Within r2SCAN, SrPtO3 (space group P63cm) is found to have a bulk modulus B of 85 GPa.
Within r2SCAN, CsCuAl2Hf4N8 (space group P-3m1) is found to have a bulk modulus B of 171 GPa.